Computed values

r2SCAN+SOC run on YAu₂Al₄Si [P4/nmm], neutral Si(Au) (5-fold site), supercell size: 32 atoms finished: density of states within about 0.4 eV of the Fermi level = 0.264 states/eV per atom
GGA-PBEsol run on Ti₆Co₇Al₁₆ [Fm3̄m], neutral Vac(Co) (site 1 of 2), supercell size: 29 atoms finished: density of states within about 0.4 eV of the Fermi level = 0.693 states/eV per atom
HSE run on Cu₆InSi [Pmm2], neutral Vac(In), supercell size: 32 atoms finished: density of states within about 0.4 eV of the Fermi level = 0.242 states/eV per atom
GGA-PBEsol run on ZrV₂ [P6₃/mmc] finished: density of states within about 0.4 eV of the Fermi level = 1.552 states/eV per atom
rMS-RPBEl run on Ti3CrPt12 [P4/mmm], Zr substituting for Ti (site 2 of 2), 1 in 6 finished: density of states within about 0.4 eV of the Fermi level = 0.569 states/eV per atom, spin polarisation near the Fermi level = 33.67 %, net spin moment of the cell = 6.908 μB, largest spin moment on one atom = 3.328 μB
HSE run on ZrMoSeTe₃ [P3m1] finished: density of states within about 0.4 eV of the Fermi level = 0.203 states/eV per atom
r²SCAN run on CuSbAs₂ [I4̄2d], Bi(Sb), sublattice concentration 1/8 finished: density of states within about 0.4 eV of the Fermi level = 0.208 states/eV per atom
r²SCAN run on LaRh₂B₂N [I4/mmm] finished: density of states within about 0.4 eV of the Fermi level = 0.163 states/eV per atom
HISS run on NiP₂ [Pnnm], Pt(Ni), sublattice concentration 1/8 finished: density of states within about 0.4 eV of the Fermi level = 0.095 states/eV per atom
optB88-vdW run on TaSe₃ [P2₁/m], Au(Ta) (site 1 of 2), sublattice concentration 1/12 finished: density of states within about 0.4 eV of the Fermi level = 0.276 states/eV per atom
r2SCAN+rVV10 run on ScCo₂ZnGe₂ [P3̄m1], Ga(Zn), sublattice concentration 1/6 finished: density of states within about 0.4 eV of the Fermi level = 0.609 states/eV per atom
r²SCAN run on Li₃BaNb₄O₁₂ [Im3̄], Au(Li), sublattice concentration 1/6 finished: density of states within about 0.4 eV of the Fermi level = 0.145 states/eV per atom
GGA-PBEsol run on TaGe₂ [P3₂12], Ni(Ge), sublattice concentration 1/18 (remark: doubtful: the average over energy may be far from the value at the Fermi level itself, and can even change the other way) finished: density of states within about 0.4 eV of the Fermi level = 0.341 states/eV per atom
N12 run on Ti₂Ir₂Co₂ZnGa [P4̄m2], Sc(Ti) (site 2 of 2), sublattice concentration 1/8 finished: density of states within about 0.4 eV of the Fermi level = 0.479 states/eV per atom, spin polarisation near the Fermi level = 30.46 %, net spin moment of the cell = 2.987 μB, largest spin moment on one atom = 0.435 μB
HISS run on ZrTiN [Pmmn], Hf(Zr), 12.5% Hf substitution finished: density of states within about 0.4 eV of the Fermi level = 0.483 states/eV per atom
r2SCAN+rVV10 run on Mo₂Co₃RhCu₂ [C222] finished: density of states within about 0.4 eV of the Fermi level = 0.659 states/eV per atom, energy of mixing from MoRh2Cu and MoCo2Cu in the I4/mmm structure = 22.02 meV/atom